Crystal; Symmetry; Case; Theory; Remark; Result
alpha-Al2O3; R-3c, No. 167; Cr substitutional on Al, charge -2, spin 5/2, about C3 symmetry, nucleus: O with 4 Al at 1.84 to 1.99 Å, 3.14 Å from the atom with the most spin, mean of 3 alike; HSE; -; "¹⁷O isotropic hyperfine coupling constant -1.21 MHz; electron–nuclear dipolar coupling constant T for ¹⁷O (A∥ = A_iso + 2T) -0.43 MHz; C_Q(¹⁷O) 2.22 MHz; asymmetry parameter η 0.41; net spin within the atom's Voronoi cell 0.013 electrons; s contribution to the site's PAW-sphere spin magnetisation 0.001 electrons"
MgO; -; N substitutional on O next to an interstitial H atom, charge +1, spin 1/2, about Cs symmetry, nucleus: O with 6 Mg at 2.10 to 2.16 Å and 1 H at 2.15 Å, 2.91 Å from the atom with the most spin, mean of 2 alike; DD-PBE0 on HSE06 geometries; -; "¹⁷O isotropic hyperfine coupling constant -2.77 MHz; electron–nuclear dipolar coupling constant T for ¹⁷O (A∥ = A_iso + 2T) -3.40 MHz; C_Q(¹⁷O) 0.72 MHz; net spin within the atom's Voronoi cell 0.017 electrons"
α-quartz SiO2; P3_221, No. 154; Zr substitutional on Si next to an interstitial Na atom, charge 0, spin 1/2, about C1 symmetry, nucleus: O with 2 Si at 1.62 to 1.63 Å, 3.32 Å from the atom with the most spin; DD-PBE0 on HSE06 geometries; this charge is never the stable one; "¹⁷O isotropic hyperfine coupling constant -7.57 MHz; electron–nuclear dipolar coupling constant T for ¹⁷O (A∥ = A_iso + 2T) -1.28 MHz; C_Q(¹⁷O) -5.49 MHz; net spin within the atom's Voronoi cell 0.019 electrons"
m-ZrO2; -; Al substitutional on Zr next to a N substitutional on O, charge +3, spin 1/2, on the O site with 3 Zr at a mean 2.09 Å, about C1 symmetry, nucleus: O with 1 Al at 1.84 Å and 3 Zr at 2.21 to 2.28 Å, 2.63 Å from the atom with the most spin; r²SCAN on HSE06 geometries; in a test radical the isotropic part was over 25% off the all-electron value; "¹⁷O isotropic hyperfine coupling constant -3.31 MHz; electron–nuclear dipolar coupling constant T for ¹⁷O (A∥ = A_iso + 2T) -2.45 MHz"